DFT results

Compound, Symmetry, System, Method, Remark, Result
HfMnIr2, Pmmm, "neutral Hf-on-Ir antisite (site 2 of 2), 32-atom cell, from the pure elements", DFT (PBEsol), -, E_f 1.58 eV
ZrCu₄Al, "F4̄3m, No. 216", "Cd incorporated on the Al sublattice, 25% Cd", r2SCAN meta-GGA, -, a 6.935 angstrom; ⟨d⟩ from the doped site to its 16 NNs 2.928 angstrom; ΔV_atom/V_atom 0.935 %
TiPdCuIn, "F4̄3m, No. 216", -, r²SCAN+SOC, -, mean density of states in a window of roughly ±0.4 eV centred on EF 0.494 states/eV per atom
Ag₂MnSbSe₄, "Pmn2₁, No. 31", -, DFT-LDA, -, mean density of states in a window of roughly ±0.4 eV centred on EF 0.320 states/eV per atom; spin polarization ratio near the Fermi energy 39.90 %; max. atomic spin moment ms 4.344 μB
Ag₁₅In₄Sn, "P4/mmm, No. 123", "neutral In vacancy (site 1 of 2), 40-atom cell", DFT (PBEsol), -, mean density of states in a window of roughly ±0.4 eV centred on EF 0.301 states/eV per atom
Ni₃Cu₇(010) slab, "C2/m, No. 12", 5.3 Å film, DFT-LDA, doubtful: it includes the strain energy of another functional's geometry, surface formation energy 2.33 J/m^2
KO(110) slab, "Cmce, No. 64", 7.2 Å film, r2SCAN meta-GGA, -, ionization energy 2.50 eV
Mg₅CdS₆, "C2/m, No. 12", -, OFR2, -, computed direct band gap 2.257 eV
MgNb₂Ir₂(100) slab, "P4/mbm, No. 127", 3.8 Å film, HSE06 hybrid DFT, -, mean density of states in a window of roughly ±0.2 eV centred on EF 0.921 states/eV per atom
NbP2, C2/m, "(110) surface, 6.0 Å film", DFT (PBEsol), -, surface formation energy 1.74 J/m^2
La₂FeGa₁₀, "Fmmm, No. 69", -, PBEsol+DMFT, not the ground state, long-time d-shell moment in the paramagnet (maximum over sites) 1.041 μB; largest instantaneous d-shell magnetic moment 1.869 μB
TaTi₃Ru₂Rh₂Co₄Al₄, "Fmm2, No. 42", -, PBEsol+DMFT, -, computed bandgap 0.00 eV